- Ag2CuRhO4 in P2/m: DFT (r2SCAN) average spin moment per Cu atom including induced moments 0.78 Bohr magnetons, average spin moment per Rh atom including induced moments 0.73 Bohr magnetons
- thallium zinc chloride (Tl$_2$ZnCl$_4$) in P2$_1$/m: r2SCAN+rVV10 energy above the convex hull 0.0 meV atom⁻¹, atomization energy per atom 3.00 eV atom⁻¹, density 5.28 g/cm3, heat of formation with spin-orbit effects included -1.281 eV atom⁻¹